* kyanite (Al2SiO5) [P-1], -2.4% biaxial strain in the (100) plane: mBJ calculated smallest direct gap 8.096 eV; vs experiment: unstrained Al2SiO5 (kyanite, P-1): band gap 9.4 eV (300 K, normal-incidence specular reflectance)